Calculated properties

C6H18Si2S in C2/c, No. 15 was studied in SG4 (remark: doubtful: it includes the strain energy of another functional's geometry), where its heat of formation equals -0.2 eV/atom. Within PBEsol+SOC, Fe2CuAlC in P4/mmm, No. 123 is found to have a net magnetization of 0.2 μB per atom. Co4Ni5In in P4/mmm was studied in PBEsol, where its D_calc equals 9.408 g/cm3, its ⟨dNN⟩ equals 2.459 angstrom, its lattice parameter along the a axis equals 2.566 angstrom, its unit-cell edge length c equals 17.26 angstrom and its mean bond length between the Ni site and its 12 nearest neighbours equals 2.527 angstrom. Within r2SCAN, Zr3Ti3C2N4 in Pmm2 (-2.4% uniaxial strain along [010]) is found to have a density of states N(E) averaged over approximately EF ± 0.4 eV of 0.318 states/eV per atom, a strain energy of 10.73 meV per atom and a uniaxial stress (tension positive) of -13.20 GPa. Within r2SCAN+SOC, TaRuCoNi in Pmmm, No. 47 is found to have a theoretical band gap of 0.0 eV. Nb5Pb in Cmmm, No. 65 was studied in PBEsol (remark: without LO-TO splitting), where its top zone-centre optical mode equals 236 cm-1. Within r2SCAN, TaZn7 in Fm-3m, No. 225 (+1.5% uniaxial strain along [111]) (remark: doubtful) is found to have a strain energy of 1.495 meV per atom. Experimentally, GeSb4Te7 (amorphous) has an optical gap of 0.5 eV (film, optical transmission). Within HSE06, trigonal GeSb4Te7 (+4.5% shear strain between [0001] and [1-100]) is found to have a theoretical band gap of 0.5 eV. Li7TaO6 in R3, No. 146 was studied in LDA, where its theoretical minimum direct band gap equals 4.768 eV. BaPbTi2O6 in Amm2, No. 38 was studied in PBEsol (remark: doubtful), where its directionally averaged hole effective mass (harmonic mean) equals 0.921 mₑ. ordered WGe0.5Sn1.5 in Cm, No. 8 was studied in revTPSS, where its theoretical band gap equals 0.0 eV. Within PBEsol, Ga3SbN2As2 in Pm is found to have a heat of formation of -0.1 eV/atom. Within MS-PBEl, MoZrN2 in P-6m2, No. 187 is found to have a heat of formation of -0.8 eV/atom. FeSCl7 in P1, No. 1 was studied in vdW-DF2, where its net magnetization equals 0.6 μB per atom. FeNi2Al4 in I4/mmm was studied in r2SCAN-L, where its heat of formation equals -0.5 eV/atom. Zr3VO in Cmcm (no spin) was studied in LDA, where its theoretical band gap equals 0.0 eV.